First-principles data

compound	system	method	remark	Gibbs energy of the fourth transition state relative to the separated reactants (H transfer, 25 °C) [kJ/mol]
the aqueous cleavage of the Si-O bond of SiF3-OTi(OH)3 (a cluster model of a silicate of Ti) by HF	3 further explicit waters, etchant at 1 mol/L, associative path	LC-ωPBE-D3(BJ)/SMD//B3LYP-D4	this method missed its lab check; in ωB97M-V/SMD it lies below a neighboring minimum, so is no barrier from that side; includes the metal's uptake of water; the metal may hold too few waters; forms with a further bridge, which can be much lower, were left out	-13.4